First-principles data

According to DFT (r2SCAN), fcc Cu(111) under a thin melt-quenched TiN layer (layer of 43 atoms per nm², mean of 2 samples, 89 Å² surface cell) (remark: a learned potential made the layer) has an average Cu-Ti bonding distance, added atoms to substrate atoms of 2.92 Å.